According to r2SCAN+rVV10, SrLiN (space group Pnma, No. 62) has a density of 3.67 g/cm³, an energy above competing phases of -20 meV/atom and a cohesive energy of 3.43 eV/atom. According to r2SCAN+rVV10, Au4Ac3Ba (space group Pm, No. 6) has a net magnetic moment of 0.0 μB/atom. At the r²SCAN level, LaB2N3 (space group Fdd2, No. 43) shows a net magnetic moment of 0.0 μB/atom. At the r²SCAN level, LuSBr (space group R-3m, No. 166) shows a theoretical band gap of 3.2 eV. At the HSE level, Li8GeO6 (space group R-3) shows a theoretical least direct gap of 6.23 eV, a density of 3.13 g/cm³ and an energy above competing phases of 69 meV/atom. At the r2SCAN+rVV10 level, ThSiI (space group P-3m1, No. 164) shows an exfoliation energy of 15.0 meV/Å². According to HSE, BaPdAs2 (space group Cmcm) has a theoretical band gap of 0.5 eV. According to r2SCAN, of the electrons alone, at long wavelengths, TaOCl2 (space group C2/m, No. 12) has a birefringence of 0.527 and a refractive index of 2.178.